Computed values

ZrMo2O8 (zirconium molybdate) (C2/m) | r²SCAN+rVV10 | κL along the highest-κ direction at 300 K (r2SCAN, BTE) 2.83 W/m·K
chalcopyrite AgAlS2 (I-42d), (110) surface | r²SCAN+rVV10 | E_surf 0.70 J/m²
Sb3O3S (R-3) | r²SCAN, intrinsic part, bands filled at 300 K | unconventional spin Hall conductivity (r²SCAN, spin polarisation along the spin flow) 105 ħ/e S/cm | intrinsic spin Hall conductivity calculated with r²SCAN 21 ħ/e S/cm
Ba3WO6 (tribarium tungstate) (Fm-3m) | a calculation of effective masses (r²SCAN on HSE06's structure, without spin-orbit coupling) | separation ΔE between the top valence band and the next lower band at the hole band edge 0.00 eV